formula, symmetry, case, method, remark, magnetic moment [Bohr magnetons per atom]
SrFeB(1 0 0) slab, P4/nmm, film thickness 3.7 Å, optB88-vdW, doubtful, 0.0
AcCuTeO6, P312, "(11-20) surface, 10.4 Å film", HSE06, -, 0.1
double perovskite Y2CoMnO6, -, -, HSE12s, -, 0.6
MnCu4S5(1 0 0) slab, I-4, film thickness 12.1 Å, BEEF-vdW, -, 0.1
CoPt, -, "(10-10)-oriented film, ≈9 Å thick, Pt → Pd substitution at the outermost Pt sites", PBEsol, -, 1.1
FePd3(1 0 0) slab, I4/mmm, film thickness 7.7 Å, BLYP, -, 1.0
CoPt2(1 0 0) slab, I4/mmm, film thickness 6.7 Å, HISS, -, 1.0
Sr2CuCrO3S(1 0 0) slab, P4/nmm, film thickness 3.9 Å, HSE06, -, 0.4
Ca3EuBi2Sb4, Cm, -, PBEsol, -, 0.7
Mn4OsGe, Cmmm, -, HSE06, -, 2.5
MnNiSn(1 1 0) slab, F-43m, film thickness 10.2 Å, MS-B86bl, -, 1.4
Zr3Mn3Ge2Si, P-62m, -, LDA, -, 0.8